First-principles data

formula; system; theory; remark; core-level C 1s binding-energy shift (relative to C bonded to H, 2 C and Ru in gaseous Ru(C6H6)(chd), 1.43, 1.52 and 2.16 Å from its heavy neighbours) [eV]
α-cristobalite SiO2(101) with 4.9 single silanols per nm²; "C atom (in a molecule with no bond to the surface; bonded to H, 2 C and Ru; C-C 1.44 to 1.52 Å, C-Ru 2.16 Å; one of 4 alike) of intact adsorbed (benzene)(1,3-cyclohexadiene)ruthenium, coverage 0.61 per nm²"; PBEsol ΔSCF on r2SCAN+rVV10 geometries; not checked against measurements; 0.20